DFT results

Formula & Case & Method & Remark & Quadrupole coupling C_Q of ¹¹⁵In [MHz] \\
\hline
amorphous InGaZnO4 of low density (5.24 g/cm³) & In atom (bonded to 6 O; to 5 O without the defect; 3.64 Å from the defect) at interstitial H (charge -1; as a hydroxyl; nearest metals Zn at 2.5 Å, Ga at 2.5 Å, In at 2.6 Å, In at 2.7 Å and Zn at 3.0 Å) & LAK on r2SCAN geometries & such values missed their lab check, which had only other elements; a learned potential made the glass; metals trap two of the electrons, and in HSE06 such forms are almost never as stable as charge +1; includes a lasting rearrangement of the glass; the sign means little, as η is near 1 & -191 \\